formula	symmetry	system	theory	remark	result
Yb2H3Br	P-3m1	-	r2SCAN	-	lowest zone-center optical phonon frequency (negative if imaginary) 80.14 1/cm
Mg6S5Se	No. 12	-	PBEsol	-	bulk elastic modulus 76 GPa
Sr2LuBiO6	No. 12	under biaxial strain of -0.8% in the (010) plane	PBEsol	doubtful	orientationally averaged effective hole mass (harmonic average) 1.432 mₑ
In5P2Bi2Sb	No. 5	ε_biax = +1.5% in the (001) plane, all other strains zero	PBEsol	-	strain-induced change in total energy 3.809 meV/atom; average in-plane stress (tensile positive) 1.518 GPa